Calculated properties

We ran r²SCAN+rVV10 shifted to the HSE06 gap on rhombohedral Br2 Pr1 (space group R3m) and found that its refractive index at long wavelengths is 2.40, its electronic permittivity is 5.77, its refractive index at 589 nm is 2.66, its birefringence at long wavelengths is 0.484, its birefringence at 589 nm is 0.762 and its onset of direct absorption at 1 per μm is 1.55 eV.
We ran r2SCAN meta-GGA on orthorhombic Ga1 Th1 (space group Pnma) and found that its electrons per atom (filled shells, Th 6d) is 2.8, its band centre from the Fermi level (filled shells, Th 6d) is -1.66 eV, its electrons per atom (filled shells, Th 5f) is 0.4, its band centre from the Fermi level (filled shells, Th 5f) is -1.18 eV, its electrons per atom (filled shells, Ga 4s) is 1.0 and its band centre from the Fermi level (filled shells, Ga 4s) is -6.23 eV.
We ran r2SCAN meta-GGA on tetragonal Au9 Cu1 In2 (space group P4/mmm) and found that its field gradient Vzz (Cu) is 0.50 ×10²¹ V/m², its field gradient's asymmetry (Cu) is 0.00, its quadrupole coupling size (Cu) is 2.64 MHz, its highest NQR line (Cu) is 1.32 MHz, its field gradient Vzz (In) is 0.34 ×10²¹ V/m² and its field gradient's asymmetry (In) is 0.00.
When cubic Ag3 O12 Pd4 Y1 (space group Im-3) is calculated with r2SCAN meta-GGA, the interband ε2 (3 eV) is 11 and the interband ε2 (5 eV) is 3.3.